| Crystal | Space group | Method | Remark | Result |
|---|---|---|---|---|
| TlPbPS₄ | Pnma, orthorhombic | r²SCAN+rVV10 | has imaginary modes | most imaginary phonon frequency -39 cm-1; highest phonon frequency 571 cm-1; highest longitudinal phonon frequency at gamma 571 cm-1 |
| Cs₂MnCl₄F₂ | I4/mmm, tetragonal | r²SCAN+U+rVV10 | has imaginary modes | most imaginary phonon frequency -17 cm-1; highest phonon frequency 637 cm-1; highest longitudinal phonon frequency at gamma 637 cm-1 |
| Ga₂Al₄O₈(O₂) | Pnnm, orthorhombic | DFT-r2SCAN | has imaginary modes | most imaginary phonon frequency -40 cm-1; highest phonon frequency 961 cm-1 |
| BaEuSiS₄ | P2₁/m, monoclinic | r²SCAN+rVV10 | has imaginary modes | most imaginary phonon frequency -24 cm-1; highest phonon frequency 571 cm-1; highest longitudinal phonon frequency at gamma 571 cm-1 |
| Tl2BaMo2O8 | R-3m | DFT-r2SCAN | has imaginary modes | most imaginary phonon frequency -56 cm-1; highest phonon frequency 923 cm-1; highest longitudinal phonon frequency at gamma 923 cm-1 |
| LiB (lithium monoboride) | P6₃/mmc, hexagonal | DFT-r2SCAN | has imaginary modes | most imaginary phonon frequency -99 cm-1; highest phonon frequency 1457 cm-1 |
| Sr₃Sc₂TeO₉ | P3̄m1, trigonal | DFT-r2SCAN | has imaginary modes | most imaginary phonon frequency -141 cm-1; highest phonon frequency 827 cm-1 |
| MnSi₄P₄ | P1, triclinic | DFT-r2SCAN | has imaginary modes | most imaginary phonon frequency -165 cm-1; highest phonon frequency 511 cm-1 |
| AgAsF₆ (silver(I) hexafluoroarsenate) | Fm3̄m, cubic | DFT-r2SCAN | has imaginary modes | most imaginary phonon frequency -44 cm-1; highest phonon frequency 714 cm-1; highest longitudinal phonon frequency at gamma 714 cm-1 |
| CaPdF₄ | P2₁/c, monoclinic | DFT-r2SCAN | has imaginary modes | most imaginary phonon frequency -37 cm-1; highest phonon frequency 488 cm-1; highest longitudinal phonon frequency at gamma 488 cm-1 |
| YAuTe2 | Amm2 | r²SCAN+rVV10 | has imaginary modes | most imaginary phonon frequency -78 cm-1; highest phonon frequency 188 cm-1 |
| In2SnSe4 | C2/m | r²SCAN+rVV10 | has imaginary modes | most imaginary phonon frequency -23 cm-1 |